Calculated properties

crystal	system	theory	remark	result
ZnSe	nearest-neighbor V_{Se}–V_{Zn} pair, ground-state configuration in each charge state	DD-r²SCAN	not checked against measurements	(+1/0) level relative to the valence band maximum 0.21 eV; shift per unit pressure of the (+1/0) defect level measured from the valence band edge, ET − EV -30 meV/GPa; d[EC − ε(+1/0)]/dP 100 meV/GPa
iridium interstitial in amorphous Sc2O3	ensemble mean over amorphous models, lowest-energy site in each	DD-PBE0 on r²SCAN geometries	not checked against measurements; a learned potential made the glass	(+3/+2) level relative to the valence band maximum 2.72 eV; (+2/+1) level relative to the valence band maximum 2.84 eV; (+1/−1) level relative to the valence band maximum 3.87 eV
gold interstitial in amorphous InGaZnO4	ensemble mean over amorphous models, lowest-energy site in each	r²SCAN+rVV10 on r²SCAN geometries	not checked against measurements; a learned potential made the glass	(+3/+1) level relative to the valence band maximum 0.21 eV
substrate-free 1L 2H-MoSe2 with one I adatom	-	r²SCAN+rVV10	such values missed their lab check	(+1/0) level relative to the valence band maximum -0.12 eV; (+1/0) level's depth below the conduction band minimum 1.69 eV; absolute (+1/0) transition level (vacuum level = 0) -5.70 eV; (0/−1) level relative to the valence band maximum 0.98 eV; (0/−1) level's depth below the conduction band minimum 0.59 eV; absolute (0/-1) transition level (vacuum level = 0) -4.60 eV